{"compound": "(1 0 0) BGa₂N₃ surface", "space_group": "Imm2, #44", "system": "d_slab = 5.9 Å", "method": "HSE06", "IP [eV]": 6.14}
{"compound": "(11-20) Ca₂SrTe₃ surface", "space_group": "P-3m1, #164", "system": "d_slab = 13.6 Å", "method": "r2SCAN", "IP [eV]": 4.47}
{"compound": "Ti6Pb2O", "space_group": "P-3m1", "system": "Ge substituting for Pb, 1 in 6", "method": "BLYP", "remark": "doubtful: it includes the strain energy of another functional's geometry", "substitution energy E_sub [eV]": -1.07}
{"compound": "(10-10) Ge₂Ni₆Si surface", "space_group": "P-62m, #189", "system": "d_slab = 22.2 Å", "method": "LDA", "remark": "doubtful: it includes the strain energy of another functional's geometry", "surface energy per unit area [J m⁻²]": 2.24}
{"compound": "(1 0 0) Li₂S₄SiZn surface", "space_group": "I-4, #82", "system": "d_slab = 8.3 Å", "method": "HISS", "electron affinity (EA) [eV]": 2.82}
{"compound": "(1 1 0) AlTi₂Zn surface", "space_group": "P4/mmm, #123", "system": "d_slab = 9.9 Å", "method": "PBEsol", "E_vac − EF [eV]": 4.05}
{"compound": "corundum-type O₃Ti₂", "system": "point defect Li_Ti, substitution level 1/16", "method": "BEEF-vdW", "DOS within ~0.4 eV of EF [states/eV per atom]": 0.536}
{"compound": "In5P2As3", "space_group": "I-4m2", "method": "r2SCAN+D4", "atomic volume [A^3/atom]": 27.1}